Task: estimate the GGA-PBE result for α-RbAlF4 in P4/mbm.
Answer: net magnetic moment μ 0.00 Bohr magnetons per atom

Task: estimate the r2SCAN+rVV10 result for CoPS in P2₁3.
Answer: net magnetic moment μ 0.00 Bohr magnetons per atom

Q: What does r²SCAN give for RhF₇ in Fmm2?
A: The net magnetic moment μ is 0.00 Bohr magnetons per atom.

Task: estimate the r²SCAN result for Sr₂AgCd in Fm-3m.
Answer: net magnetic moment μ 0.00 Bohr magnetons per atom

Task: estimate the r2SCAN+U result for LiVSiO₅ in P2₁/m.
Answer: net magnetic moment μ 0.00 Bohr magnetons per atom

Task: estimate the HSE result for Bi₃OF₇ in Cm.
Answer: net magnetic moment μ 0.00 Bohr magnetons per atom

Q: What does r2SCAN+U give for KFeO₂ in Ama2?
A: The net magnetic moment μ is 0.00 Bohr magnetons per atom.

Q: What does r²SCAN give for Be₆C₂N in P-3m1?
A: The net magnetic moment μ is 0.00 Bohr magnetons per atom.

Q: What does GGA-PBE give for Na₂CuBe₃P₃ in Imm2?
A: The net magnetic moment μ is 0.00 Bohr magnetons per atom.

Task: estimate the GGA-PBEsol result for TiFeB in Pnma.
Answer: net magnetic moment μ 0.00 Bohr magnetons per atom

Q: What does r²SCAN give for MnCr₂O₆ in Pnnm?
A: The net magnetic moment μ is 0.11 Bohr magnetons per atom.

Q: What does GGA-PBE give for K₂CuVS₄ in Fddd?
A: The net magnetic moment μ is 0.00 Bohr magnetons per atom.

Task: estimate the GGA-PBEsol result for Mg₉Ni₄Al₂O₁₆ in P4/mmm.
Answer: net magnetic moment μ 0.00 Bohr magnetons per atom

Q: What does r²SCAN give for LiCuFe4O8 in R3m?
A: The net magnetic moment μ is 0.86 Bohr magnetons per atom.

Task: estimate the r²SCAN result for YMgB in P-3m1.
Answer: net magnetic moment μ 0.14 Bohr magnetons per atom

Q: What does r²SCAN give for Sr₃Fe₃O₈ in Pmmm?
A: The net magnetic moment μ is 0.00 Bohr magnetons per atom.

Q: What does r²SCAN give for CoMnS₂ in Pmn2₁?
A: The net magnetic moment μ is 0.00 Bohr magnetons per atom.

Task: estimate the r²SCAN result for HfNiSi₂ in P4/nmm.
Answer: net magnetic moment μ 0.00 Bohr magnetons per atom

Task: estimate the r²SCAN result for Sr₃MgNb₂O₉ in P-3m1.
Answer: net magnetic moment μ 0.00 Bohr magnetons per atom

Q: What does r²SCAN give for Cu₇O₈ in Fm-3m?
A: The net magnetic moment μ is 0.07 Bohr magnetons per atom.

Task: estimate the r²SCAN result for Li₈Cr₂O₉ in P-1 (remark: the magnetic order is undecided).
Answer: net magnetic moment μ 0.11 Bohr magnetons per atom

Q: What does r²SCAN give for Sm₂SnS₅ in Pbam (remark: 4f moments left out)?
A: The net magnetic moment μ is 0.00 Bohr magnetons per atom.

Q: What does r2SCAN+U give for LiWF₄ in Cmmm?
A: The net magnetic moment μ is 0.50 Bohr magnetons per atom.

Task: estimate the HSEsol result for KBeAuS₂ in Cmme.
Answer: net magnetic moment μ 0.00 Bohr magnetons per atom